[HSE06 hybrid DFT] K2SrZn2Se2S2 (Cm): theoretical band gap = 2.75 eV
[HSE06 hybrid DFT] TiFeP (P-62m): theoretical band gap = 0.00 eV
[HSE06 hybrid DFT] Ba3NF3 (P21/m), (010) surface, 6.0 Å film: theoretical band gap = 1.89 eV
[HSEsol+SOC] Au2Cu (I4/mmm), (001) surface, 11.4 Å film: theoretical band gap = 0.00 eV
[HSE03] LaSb, (110) film, about 15 Å thick, with Lu for the outermost La: theoretical band gap = 0.00 eV
[r2SCAN meta-GGA] TiNb4Mo5 (P4/mmm), (110) slab, 9.0-Å-thick slab: theoretical band gap = 0.00 eV
[HSE06 hybrid DFT] Hf8NbC6 (C2/m): theoretical band gap = 0.00 eV
[HSE06 hybrid DFT] YNi2CuGa4 (R-3m), (11-20) slab, 4.1-Å-thick slab: theoretical band gap = 0.00 eV
[HSE06 hybrid DFT] Mg2C3 (C2/m), (010) slab, 7.0-Å-thick slab: theoretical band gap = 2.33 eV
[DFT (PBEsol)] NaIrS2 (P-3m1), (10-10) slab, 6.3-Å-thick slab (remark: doubtful: the gap is so narrow that the bands may be crossed or inverted): theoretical band gap = 0.05 eV
[HSE06 hybrid DFT] Ti4TaRu3Cu2 (R3m), (11-20) surface, 4.3 Å film: theoretical band gap = 0.00 eV
[HISS] RaMg2S3 (Immm): theoretical band gap = 3.53 eV